Computed values

crystal & symmetry & functional & result \\
\hline
Mg₈In₃Bi₂ & Cmmm & r2SCAN meta-GGA & number of electrons in occupied 6p states per Bi atom 4.8; centroid of the occupied Bi 6p PDOS (EF = 0) -3.04 eV \\
Ni₃Pt & I4/mmm & r2SCAN meta-GGA & number of electrons in occupied 3d states per Ni atom 8.8; centroid of the occupied Ni 3d PDOS (EF = 0) -2.21 eV; number of electrons in occupied 5d states per Pt atom 9.0; centroid of the occupied Pt 5d PDOS (EF = 0) -4.08 eV \\
Rb₃Ac₃NpS₈ & R-3m & r2SCAN+rVV10 & number of electrons in occupied 4p states per Rb atom 6.0; rubidium 4p band centre (filled states only, valence band top at zero) -10.34 eV; number of electrons in occupied 6d states per Ac atom 1.7; number of electrons in occupied 5f states per Ac atom 0.5; actinium 5f band centre (filled states only, valence band top at zero) -2.60 eV; number of electrons in occupied 6d states per Np atom 2.3 \\
PuGeI6 & C2/m & r2SCAN+rVV10 & number of electrons in occupied 5p states per I atom 5.1; iodine 5p band centre (filled states only, valence band top at zero) -1.69 eV \\
USb & R-3m & r2SCAN+rVV10 & number of electrons in occupied 6d states per U atom 2.4; number of electrons in occupied 5f states per U atom 3.0; centroid of the occupied U 5f PDOS (EF = 0) -0.54 eV; number of electrons in occupied 5s states per Sb atom 1.4; centroid of the occupied Sb 5s PDOS (EF = 0) -9.15 eV; number of electrons in occupied 5p states per Sb atom 3.5 \\
C28H28N4O2S2 & P-1 & r2SCAN+rVV10 & number of electrons in occupied 2p states per C atom 2.8; carbon 2p band centre (filled states only, valence band top at zero) -4.99 eV; number of electrons in occupied 1s states per H atom 0.7; hydrogen 1s band centre (filled states only, valence band top at zero) -5.94 eV; number of electrons in occupied 2p states per O atom 4.0; oxygen 2p band centre (filled states only, valence band top at zero) -5.07 eV \\
arsenopyrite-type OsAsS & - & r2SCAN meta-GGA & number of electrons in occupied 5d states per Os atom 6.9; osmium 5d band centre (filled states only, valence band top at zero) -2.68 eV; number of electrons in occupied 4s states per As atom 1.7; arsenic 4s band centre (filled states only, valence band top at zero) -10.85 eV; number of electrons in occupied 4p states per As atom 3.3; arsenic 4p band centre (filled states only, valence band top at zero) -3.51 eV \\
CeYGeCl₂ & P3m1 & r2SCAN+rVV10 & number of electrons in occupied 4s states per Ge atom 1.3; germanium 4s band centre (filled states only, valence band top at zero) -7.70 eV; number of electrons in occupied 4p states per Ge atom 3.2; germanium 4p band centre (filled states only, valence band top at zero) -1.32 eV; number of electrons in occupied 3p states per Cl atom 5.4; chlorine 3p band centre (filled states only, valence band top at zero) -5.26 eV \\